First-principles data

Within PBE+D3(BJ), a Bi_Se center (next to 3 Sn) in TiSnSe4 (P-3m1) (Bi doping level: 25%) is found to have a lattice parameter a of 3.595 Å, a lattice parameter c of 12.84 Å, an average distance from the impurity site to the 3 nearest atoms of 3.285 Å and a relative variation of the volume per atom of 3.636 %. Bi2Te3 (R-3m) was studied in PBE+D3(BJ), where its lattice parameter a equals 4.387 Å and its lattice parameter c equals 30.28 Å. Experiment gives it a = 4.383, c = 30.487 Å (hexagonal). Within LDA, Sc2AlN3 (P21/m) is found to have a lattice parameter a of 4.365 Å, a unit-cell parameter b of 4.342 Å and a lattice parameter c of 6.745 Å. Within PBEsol, HfTiO4 (C2/m) is found to have a lattice parameter a of 12.64 Å, a unit-cell parameter b of 3.863 Å and a lattice parameter c of 6.738 Å. Zn6SeTe5 (P3m1) was studied in PBEsol, where its lattice parameter a equals 4.235 Å and its lattice parameter c equals 20.89 Å. InGaN2 (Cm) was studied in PBEsol, where its lattice parameter a equals 12.33 Å, its unit-cell parameter b equals 3.347 Å, its lattice parameter c equals 5.840 Å, its mass per unit volume equals 6.621 g/cm³, its mean nearest-neighbor separation equals 1.999 Å and its mean nearest-neighbour (NN) distance of indium for a coordination number of 4 equals 2.133 Å. N substituting for S in TaSTe (P-6m2) (12.5% N) was studied in PBE+D3(BJ), where its lattice parameter a equals 3.352 Å, its lattice parameter c equals 13.05 Å, its average distance from the impurity site to the 3 nearest atoms equals 2.044 Å and its relative variation of the volume per atom equals -1.375 %. A S_P center in Pd5InP (P4/mmm) (substitution level 1/4) was studied in r2SCAN, where its lattice parameter a equals 3.966 Å, its lattice parameter c equals 6.955 Å, its average distance from the impurity site to the 8 nearest atoms equals 2.453 Å and its relative variation of the volume per atom equals 0.431 %. Within PBE, GaInSb2 (P3m1) is found to have a lattice parameter a of 4.533 Å and a lattice parameter c of 7.475 Å. Within PBE+D3(BJ), a Ge_Ga center (site 2 of 2) in In2Ga2SSe3 (P3m1) (substitution level 1/8) is found to have a lattice parameter a of 3.874 Å, a lattice parameter c of 16.30 Å, an average distance from the impurity site to the 4 nearest atoms of 2.604 Å and a relative variation of the volume per atom of 0.558 %. Ga3P2Sb (P3m1) was studied in PBEsol, where its lattice parameter a equals 4.001 Å, its lattice parameter c equals 9.845 Å, its mass per unit volume equals 4.781 g/cm³, its mean nearest-neighbor separation equals 2.396 Å and its shortest nearest-neighbor distance equals 2.341 Å. Ru2PtNi (Cm) was studied in PBEsol, where its lattice parameter a equals 8.745 Å, its unit-cell parameter b equals 2.653 Å, its lattice parameter c equals 4.587 Å, its mass per unit volume equals 14.45 g/cm³, its mean nearest-neighbor separation equals 2.583 Å and its angle between the a and c axes of the conventional cell equals 100.1 deg. Within PBEsol, Bi substituting for Cd in Cd2Ta2O7 (Fd-3m) (1 in 8) is found to have a lattice parameter a of 10.43 Å, an average distance from the impurity site to the 2 nearest atoms of 2.376 Å and a relative variation of the volume per atom of 1.134 %. Zn2Mn3O8 (P63mc) was studied in PBE, where its lattice parameter a equals 5.797 Å and its lattice parameter c equals 9.395 Å. Within PBEsol, a C_N center (next to 4 In and 2 Sc) in ScIn3N4 (Pm-3m) (C doping level: 25%) is found to have a lattice parameter a of 4.635 Å, an average distance from the impurity site to the 6 nearest atoms of 2.318 Å and a relative variation of the volume per atom of 2.023 %. A Cd_In center in CuAu-ordered AlInAs2 (P-4m2) (+2.4% biaxial strain in the (001) plane (indexed on the ordered cell), 25% Cd doping) was studied in PBEsol, where its lattice parameter a equals 4.258 Å, its lattice parameter c equals 5.699 Å, its average distance from the impurity site to the 4 nearest atoms equals 2.608 Å and its relative variation of the volume per atom equals -0.093 %.